Calculated properties

crystal; space group; case; theory; remark; result
CuNiGe3O8; Cm; biaxially strained by -1.5% in the (100) plane; HSE06; doubtful: two programs disagree under PBEsol; strain energy per atom 6.706 meV atom⁻¹
wurtzite CdS; P63mc; -2% uniaxial strain along [0001]; AM05; -; "strain energy per atom 2.250 meV atom⁻¹; uniaxial normal stress (compression negative) -1.266 GPa"
Pb6S3SeTe2; C2/m; strained +1.8% in shear between [010] and [100]; r2SCAN; -; "strain energy per atom 1.471 meV atom⁻¹; shear stress σs 0.882 GPa"
SiC; P4_2/mnm; biaxially strained by -1.6% in the (001) plane; SCAN; -; "strain energy per atom 8.661 meV atom⁻¹; mean biaxial stress (tension positive) -8.142 GPa"